First-principles data

Calculations on ZrRu2Ge (P4/mmm) with RPA@r2SCAN yield an energy of formation of -0.59 eV per atom.